DFT results

We ran r2SCAN on HSE06 geometries on an Ir atom occupying a Si lattice site in 4H-SiC (4H phase, S = 1/2 center at the Si h site, net charge 0 e, local symmetry close to Cs) and found that its combined contribution of all carbon atoms to the net spin magnetisation is 0.41 electrons, its combined contribution of all iridium atoms to the net spin magnetisation is 0.37 electrons and its combined contribution of all silicon atoms to the net spin magnetisation is 0.21 electrons.